Computed values

With PBE0-D3(BJ), we obtain for the gas-phase reaction Sn(dmamp)2 + NH3 → Sn(NH2)(dmamp) + Hdmamp (dmamp: 1-dimethylamino-2-methyl-2-propoxo) (remark: not checked against measurements) a reaction enthalpy at 298 K of 75.7 kJ/mol and a reaction entropy at 298 K and 1 bar of 60 J/(mol K).